DFT results

Calculations on O₁₁PbPt₄Sr₄ [P1̄, No. 2] with DFT-r2SCAN yield an O 2p electron count per atom (filled states) of 5.0 and an occupied O 2p band centre relative to the VBM of -3.27 eV.
Calculations on In₃LiRh₄ [I4/mmm, No. 139] with DFT-r2SCAN yield a V/N of 15.6 Å³ per atom.
With r²SCAN+rVV10, we obtain for CeCu₃Rb₂Te₅ [C2/m, No. 12] a normalized first moment of the occupied Cu 3d projected density of states about E_F of -2.55 eV, a Te 5s electron count per atom (filled states) of 1.8, a normalized first moment of the occupied Te 5s projected density of states about E_F of -11.15 eV, a Te 5p electron count per atom (filled states) of 4.6 and a normalized first moment of the occupied Te 5p projected density of states about E_F of -2.66 eV.
With r²SCAN+rVV10, we obtain for Y8Ge3AsTe4 [R-3m] a ρ × λ (worst axis) of 50.9 ×10⁻¹⁶ Ω m².
With r²SCAN+rVV10, we obtain for K₃NaSe₆U₂ [C2/m, No. 12] a mean Bader atomic volume of potassium of 21.5 Å^3, a mean Bader atomic volume of sodium of 9.8 Å^3, a mean Bader atomic volume of uranium of 21.1 Å^3 and a mean Bader atomic volume of selenium of 39.2 Å^3.
With DFT-r2SCAN, we obtain for hexagonal yttrium sulfofluoride an electron mass m* in the basal (ab) plane of 0.65 m₀ and an effective mass of electrons along the crystallographic c axis of 0.98 m₀.
With DFT-r2SCAN, we obtain for CaF₅Ga [C2/c, No. 15] a r2SCAN gap without SOC of 6.97 eV.
Calculations on C₂₄H₁₈CuN₂O₈ [P1̄, No. 2] with r²SCAN+rVV10 yield a m_e* (DOS) of 12 m₀, a N_c at 300 K of 1.1e+21 cm^-3, a CB1–CB2 separation within the CBM spin channel of 0.32 eV, a ΔE from CBM to opposite-spin CBM of 0.29 eV, an effective hole mass of 17 m₀ and a valence band DOS mass of 6.7 m₀.
With DFT-r2SCAN, we obtain for CoFeGeTi [F4̄3m, No. 216] a PDOS(E_F) of titanium 3d orbitals per eV per atom of Ti of 0.23, a PDOS(E_F) of iron 3d orbitals per eV per atom of Fe of 0.33, a PDOS(E_F) of cobalt 3d orbitals per eV per atom of Co of 0.31, a PDOS(E_F) of germanium 4s orbitals per eV per atom of Ge of 0.009 and a PDOS(E_F) of germanium 4p orbitals per eV per atom of Ge of 0.12.
With DFT-r2SCAN, we obtain for Ga₅PdRu₄ [P4/mmm, No. 123] an ε′(633 nm) of 2.4 and an imaginary part of the dielectric constant at a wavelength of 633 nm of 9.0.
Calculations on manganic fluoride (MnF₃) [P2₁/c, No. 14] with r²SCAN+U shifted to the HSE06 gap yield a refractive index at 589 nm normal to the ab plane of 1.69, a real part of the refractive index for E ∥ b at 589 nm of 1.80 and an index of refraction along a at a wavelength of 589 nm of 1.81.
Calculations on AgBa₂Ir₃Sn₄ [P4̄m2, No. 115] with DFT-r2SCAN yield a distance between the nearest iridium and tin atoms of 2.66 Å, a distance between the nearest silver and tin atoms of 2.74 Å and a distance between the nearest barium and iridium atoms of 3.56 Å.
Calculations on Ni6RhPd [P4/mmm] with DFT-r2SCAN yield a free-carrier plasma frequency of 6.12 eV, a Fermi-surface rms average of v_F of 3.99 ×10⁵ m/s, a resistivity–mean free path product (ρλ) of 6.86 ×10⁻¹⁶ Ω m², a minimum unscreened plasma frequency of 5.95 eV, a largest principal value of ω_p of 6.20 eV and a ρλ along the most favorable axis of 6.43 ×10⁻¹⁶ Ω m².
Calculations on Ba₂MnO₇Si₂ [P4̄2₁m, No. 113] with r²SCAN+U yield an electron mass m* in the basal (ab) plane of 0.48 m₀ and an effective mass of electrons along the crystallographic c axis of 0.58 m₀.
With DFT-r2SCAN, we obtain for ScTi2Ni3 [P4/mmm] (remark: metallic, and in good metals electrons carry most of the heat) a Pugh's ductility index (B/G) of 2.79, a v_l of 5.90 km/s, a shear sound velocity of 2.91 km/s, a mean sound velocity v_m of 3.27 km/s, a Debye temperature (Θ_D) of 401 K and a minimum lattice contribution to the thermal conductivity of 1.1 W/mK.
Calculations on CeCl₆Tl₂ [P2₁/c, No. 14] with r²SCAN+rVV10 shifted to the HSE06 gap yield a refractive index in the long-wavelength limit of 1.98, an electronic part of the relative permittivity (ε_el) of 3.91, a RI at 589 nm of 2.07, a birefringence in the long-wavelength limit of 0.008, an optical anisotropy Δn (589 nm) of 0.010 and a direct optical absorption onset E_onset at 1 μm⁻¹ of 2.80 eV.
Calculations on AuGdSnTe₃ [Cmcm, No. 63] with r²SCAN+rVV10 yield an E_f of -0.74 eV atom⁻¹.
Calculations on Co₄Ir₅ [Immm, No. 71] with DFT-r2SCAN yield a V/N of 12.9 Å³ per atom.
With DFT-r2SCAN, we obtain for AuHf₂NV [P4/mmm, No. 123] a largest on-site spin moment (sphere-integrated) of 1.55 Bohr magnetons.
With r²SCAN+rVV10, we obtain for Cl₈KNpPb₂ [P2/m, No. 10] a Np atomic magnetic moment μ(Np) of 3.68 Bohr magnetons.
Calculations on CuMg₃Pd₄ [R3̄m, No. 166] with DFT-r2SCAN yield an ε′(633 nm) of -8.6 and an imaginary part of the dielectric constant at a wavelength of 633 nm of 13.
With DFT-r2SCAN, we obtain for AlPt₆Y [P4/mmm, No. 123] an E_f of -0.88 eV atom⁻¹.
Calculations on Co₄Rh₅ [I4/mmm, No. 139] with DFT-r2SCAN yield an ε″ (interband, 3 eV) of 15 and an ε″ (interband, 5 eV) of 5.2.
Calculations on PbFCl-type calcium fluoride bromide with r²SCAN+rVV10 yield a conduction-band effective mass of 0.75 m₀.
Calculations on Mg2SnNb2O8 [C2/c] with DFT-r2SCAN yield a V/N of 12.5 Å³ per atom.
Calculations on C₂H₁₂Cl₄N₆Zn [P1̄, No. 2] with r²SCAN+rVV10 yield an electric field gradient V_zz at Zn of 1.81 ×10²¹ V/m², a Zn-site field-gradient asymmetry parameter of 0.57, a magnitude of e²qQ/h at the Zn site of 5.35 MHz and a highest nuclear quadrupole resonance frequency of zinc of 1.52 MHz.
Calculations on CrHfNb [Imma, No. 74] with DFT-r2SCAN (remark: metallic, and in good metals electrons carry most of the heat) yield a Pugh's ductility index (B/G) of 2.53, a v_l of 4.39 km/s, a shear sound velocity of 2.23 km/s, a mean sound velocity v_m of 2.50 km/s, a Debye temperature (Θ_D) of 284 K and a minimum lattice contribution to the thermal conductivity of 0.72 W/mK.
With DFT-r2SCAN, we obtain for AgIn₂Na₃ [Fd3̄m, No. 227] (remark: metallic, and in good metals electrons carry most of the heat) a Pugh's ductility index (B/G) of 1.88, a v_l of 3.15 km/s, a shear sound velocity of 1.75 km/s, a mean sound velocity v_m of 1.95 km/s, a Debye temperature (Θ_D) of 195 K and a minimum lattice contribution to the thermal conductivity of 0.42 W/mK.
Calculations on GaIn₂Ru₂ [P4/mbm, No. 127] with DFT-r2SCAN yield a mean Bader atomic volume of ruthenium of 18.4 Å^3, a mean Bader atomic volume of indium of 17.5 Å^3 and a mean Bader atomic volume of gallium of 14.9 Å^3.
Calculations on Cl₆Na₂RbSb [R3, No. 146] with r²SCAN+rVV10 yield a conduction-band effective mass of 1.80 m₀.
Calculations on CaIr₂N₂Sr [P4̄m2, No. 115] with DFT-r2SCAN yield an E_f of -0.74 eV atom⁻¹.
With DFT-r2SCAN, we obtain for AuLaO₃Sr [Cmcm, No. 63] a mean Bader effective charge Q_B of Sr of 1.59 e, a mean Bader effective charge Q_B of La of 2.10 e, a mean Bader effective charge Q_B of Au of 0.16 e and a mean Bader effective charge Q_B of O of -1.28 e.